First-principles data

## GaMg2Li [Fm-3m]
DFT-r2SCAN results
mean Bader atomic volume of lithium: 3.9 Å³
mean Bader atomic volume of magnesium: 8.2 Å³
mean Bader atomic volume of gallium: 52.1 Å³

## Ta2MnPd8 [C2/m]
DFT-r2SCAN results
mean Bader atomic volume of tantalum: 12.9 Å³
mean Bader atomic volume of manganese: 11.6 Å³
mean Bader atomic volume of palladium: 16.5 Å³

## CaBaSi [P-62m]
DFT-r2SCAN results
mean Bader atomic volume of barium: 31.3 Å³
mean Bader atomic volume of calcium: 17.7 Å³
mean Bader atomic volume of silicon: 50.6 Å³

## Bi6Ti3WO18 [P1]
DFT-r2SCAN results
mean Bader atomic volume of bismuth: 17.8 Å³
mean Bader atomic volume of titanium: 7.2 Å³
mean Bader atomic volume of tungsten: 8.7 Å³
mean Bader atomic volume of oxygen: 12.8 Å³

## V2BaO6 [P21/c]
DFT-r2SCAN results
mean Bader atomic volume of barium: 23.8 Å³
mean Bader atomic volume of vanadium: 6.8 Å³
mean Bader atomic volume of oxygen: 13.8 Å³

## PtYCa2O6 [P21/c]
DFT-r2SCAN results
mean Bader atomic volume of calcium: 11.9 Å³
mean Bader atomic volume of yttrium: 12.0 Å³
mean Bader atomic volume of platinum: 11.7 Å³
mean Bader atomic volume of oxygen: 13.5 Å³

## Ir2CrW [I4/mmm]
DFT-r2SCAN results
mean Bader atomic volume of tungsten: 13.2 Å³
mean Bader atomic volume of chromium: 9.4 Å³
mean Bader atomic volume of iridium: 17.0 Å³

## CsBe4B3O9 [Pnma]
DFT-r2SCAN results
mean Bader atomic volume of cesium: 33.6 Å³
mean Bader atomic volume of beryllium: 1.4 Å³
mean Bader atomic volume of boron: 1.6 Å³
mean Bader atomic volume of oxygen: 15.2 Å³